First-principles data

Task: estimate the r²SCAN result for a substitutional Sc impurity at the In site in indium phosphide (neutral).
Answer: Sc–P interatomic distance (4 closest P neighbours) 2.56 Å and longitudinal force constant Φ<sub>L</sub>(Sc–P) for the 4 P atoms nearest to Sc 5.8 eV/Å²